| crystal | space group | case | method | remark | result |
|---|---|---|---|---|---|
| Ba3SrMg4 | P4/mmm | +3% uniaxial strain along [001] | DFT (LDA) | - | near-Fermi-level density of states (DOS, window half-width ≈ 0.2 eV) 0.770 states/eV per atom; uniaxial stress σ (positive in tension) 0.459 GPa |
| CuGeSe2 | R-3m | - | EV93 | - | near-Fermi-level density of states (DOS, window half-width ≈ 0.2 eV) 0.556 states/eV per atom |
| tetragonal Ti₃AuIn₂ | P4/mmm | under biaxial strain of +3% in the (001) plane, other dimensions fixed | optB88-vdW | - | near-Fermi-level density of states (DOS, window half-width ≈ 0.2 eV) 0.983 states/eV per atom |
| cubic V₃W₅ | Im-3m | +2.4% axial strain in the [111] direction | DFT-PBEsol | - | near-Fermi-level density of states (DOS, window half-width ≈ 0.2 eV) 0.550 states/eV per atom; uniaxial stress σ (positive in tension) 5.728 GPa |
| tetragonal CaPt₂AlSn | P4/nmm | -2% axial strain in the [110] direction | DFT-PBEsol | - | near-Fermi-level density of states (DOS, window half-width ≈ 0.2 eV) 0.524 states/eV per atom; strain energy 1.584 meV atom⁻¹; uniaxial stress σ (positive in tension) -1.495 GPa |
| Cr2AlN | P63/mmc | - | HSEsol | - | near-Fermi-level density of states (DOS, window half-width ≈ 0.2 eV) 0.321 states/eV per atom; spin polarisation of the electronic states near the Fermi level 11.08 %; maximum spin magnetic moment on a single atom 2.405 μB |
| cubic VPt | Pm-3m | at the lattice parameters of TiPt | DFT-PBEsol | - | near-Fermi-level density of states (DOS, window half-width ≈ 0.2 eV) 1.823 states/eV per atom; ⟨vF⟩ 2.897 10⁵ m/s; spin polarisation of the electronic states near the Fermi level 47.00 %; maximum spin magnetic moment on a single atom 1.643 μB |
| orthorhombic SrAuSi₂ | Cmcm | at the lattice parameters of SrPdSi₂ | DFT (LDA) | - | near-Fermi-level density of states (DOS, window half-width ≈ 0.2 eV) 0.356 states/eV per atom |
| orthorhombic ZrCr₂B₄ | Immm | - | DFT-PBEsol | doubtful: the average over energy may be far from the value at the Fermi level itself, and can even change the other way | near-Fermi-level density of states (DOS, window half-width ≈ 0.2 eV) 0.675 states/eV per atom |
| orthorhombic Nb₃P₄ | Immm | - | OFR2 | - | near-Fermi-level density of states (DOS, window half-width ≈ 0.2 eV) 0.430 states/eV per atom |
| LiCuCl3 | Cmc21 | - | vdW-DF-C09 | - | near-Fermi-level density of states (DOS, window half-width ≈ 0.2 eV) 0.502 states/eV per atom; spin polarisation of the electronic states near the Fermi level -32.41 %; maximum spin magnetic moment on a single atom 0.390 μB |
| MnIr2Sn | Fm-3m | - | DFT-r2SCAN | - | near-Fermi-level density of states (DOS, window half-width ≈ 0.2 eV) 0.284 states/eV per atom; ⟨vF⟩ 5.700 10⁵ m/s; spin polarisation of the electronic states near the Fermi level 91.42 %; maximum spin magnetic moment on a single atom 3.960 μB |